Simulation summary

delafossite CuRhO2, +0.8% uniaxial strain along [1-100] by DFT (r2SCAN) (remark: doubtful) => electron effective mass m* 0.56 m_0
InAlO3 (P63/mmc), +1.5% biaxial strain in the (0001) plane by DFT (PBEsol) => electron effective mass m* 0.26 m_0
monoclinic hafnium titanate (P2_1, #4), +1% uniaxial strain along [100] by DFT (LDA) (remark: doubtful) => electron effective mass m* 4.27 m_0
monoclinic ZrGeSiO6 (P2, #3) by DFT (PBEsol) => electron effective mass m* 0.80 m_0
Ga3AlO6 (Cm) by DFT (PBEsol) => electron effective mass m* 0.26 m_0
orthorhombic SrCdS2O8 (Amm2, #38), on the lattice of CaCdS2O8 by DFT (PBEsol) => electron effective mass m* 0.52 m_0
tetragonal Al5Sb3As2 (I-4m2, #119) by optB88-vdW => electron effective mass m* 0.15 m_0
Pb3Sn2TiO9 (Pm), +1.6% biaxial strain in the (001) plane by SCAN => electron effective mass m* 0.49 m_0
orthorhombic Pb2ScVO6 (Amm2, #38), on the lattice of Pb2ScNbO6 by LDA+U (remark: doubtful) => electron effective mass m* 1.49 m_0
rhombohedral Sn4S5Se3 (R3m, #160) by GLLB-SC => electron effective mass m* 0.35 m_0
GaAlN2 (P3m1), -1% uniaxial strain along [1-100] by DFT (PBE) => electron effective mass m* 0.24 m_0
rhombohedral ScGaO3 (R32, #155) by revPBE => electron effective mass m* 0.41 m_0
tetragonal SnGeO2 (P4/nmm, #129), -0.8% biaxial strain in the (001) plane by LDA (VWN) => electron effective mass m* 0.28 m_0
KScZr2O6 (Pmm2) by vdW-DF2 => electron effective mass m* 1.02 m_0
trigonal Cu2GaAlO4 (P-3m1, #164) by DFT (PBEsol) => electron effective mass m* 0.54 m_0
MgO (Fm-3m), -2.4% biaxial strain in the (001) plane by DFT (PBE) => electron effective mass m* 0.35 m_0
Zr4HfO10 (R-3m), +2% biaxial strain in the (0001) plane by DFT (PBEsol) => electron effective mass m* 0.84 m_0
monoclinic Sn2CSiO8 (C2, #5), +3% biaxial strain in the (100) plane, other dimensions held by mBJ => electron effective mass m* 0.88 m_0
rutile germania (P4_2/mnm, #136), at 3 GPa by DFT (r2SCAN) => electron effective mass m* 0.26 m_0
monoclinic Zn3S2Se (Cm, #8), -2.4% uniaxial strain along [100], other dimensions held by DFT (PBEsol) => electron effective mass m* 0.16 m_0
Zn5S3Se2 (R3m), +3% shear strain between [11-20] and [1-100] by DFT (LDA) => electron effective mass m* 0.14 m_0
trigonal Sr2GeMnO6 (P-3m1, #164) by DFT (r2SCAN) (remark: not the ground state) => electron effective mass m* 2.08 m_0
Ba3SO6, sheet by DFT (PBEsol) => electron effective mass m* 0.63 m_0
titanium dibromide, ultrathin sheet, +2.4% uniaxial strain along a shortest lattice vector by r2SCAN+rVV10 (remark: doubtful: the gap is so narrow that the bands may be inverted) => electron effective mass m* 1.56 m_0